Computed values

formula	theory	remark	result
SnS, doped with 10^20.1 cm⁻³ Na and 10^19.8 cm⁻³ Sb, grown at 420 °C with anion share 1	HSE (33% exact exchange)	-	acceptor level above the valence band maximum 0.00140 eV
ZnTe:As (N_As = 10^19.25 cm⁻³, T_growth = 1000 °C, anion share = 0.5)	HSE (33% exchange) with PBEsol spin-orbit shift	-	acceptor level above the valence band maximum 0.0481 eV
4H-SiC, doped with 10^20.5 cm⁻³ Al, grown at 2200 °C with anion share 0.9 and 10^−1 bar of hydrogen	HSE06 with charged-cell correction	hydrogen from H2 or its compound with the anion, whichever gives it the lower chemical potential	acceptor level above the valence band maximum 0.213 eV
cubic GaN doped with magnesium to a concentration of 10^16.2 cm⁻³ and annealed at 800 °C after growth at 1400 °C, anion share 1 and a hydrogen pressure of 10^0 bar	VASP (PBEsol with hybrid band edges)	hydrogen from H2 or its compound with the anion, whichever gives it the lower chemical potential	acceptor level above the valence band maximum 0.127 eV
AlN:Mg (N_Mg = 10^19 cm⁻³, T_growth = 750 °C, anion share = 1)	VASP (PBEsol with hybrid band edges)	-	acceptor level above the valence band maximum 1.22 eV
SnO₂ grown in a hydrogen ambient (10^−0.5 bar, 1000 °C, anion share 0.9) with In at a doping level of 10^18.3 cm⁻³ and given a post-growth anneal at 800 °C	VASP (PBEsol with hybrid band edges)	hydrogen from H2 or its compound with the anion, whichever gives it the lower chemical potential	acceptor level above the valence band maximum 0.237 eV
4H-SiC crystal grown at 2200 °C (anion share 1) with Ga incorporated at 10^20.23 cm⁻³	VASP (PBEsol with hybrid band edges)	-	acceptor level above the valence band maximum 0.454 eV; decimal logarithm of the solubility in atoms per cubic centimetre 19.47; solute supersaturation Δμ 0.598 eV
Cu2O, doped with 10^18.5 cm⁻³ Na and 10^20 cm⁻³ S, grown at 900 °C with anion share 1	VASP (PBEsol with hybrid band edges)	-	acceptor level above the valence band maximum 0.145 eV
10^19 cm⁻³ P-doped CuGaSe₂ from growth at 800 °C, Cu share 1 and anion share 1	our DFT code (r²SCAN)	-	acceptor level above the valence band maximum 0.0408 eV
CuI:Na (N_Na = 10^18 cm⁻³, T_growth = 250 °C, anion share = 0.9)	HSE (33% exact exchange) with PBEsol spin-orbit shift	-	acceptor level above the valence band maximum 0.150 eV
SnS, doped with 10^18.8 cm⁻³ Na, grown at 350 °C with anion share 1	HSE (33% exact exchange)	-	acceptor level above the valence band maximum 0.00140 eV
indium-doped GeO₂ containing 5 mol% SnO₂, with a dopant concentration of 10^15 cm⁻³, after growth in 10^−1 bar of hydrogen at 800 °C and anion share 1 followed by annealing at 750 °C	VASP (PBEsol with hybrid band edges)	hydrogen from H2 or its compound with the anion, whichever gives it the lower chemical potential	acceptor level above the valence band maximum 0.118 eV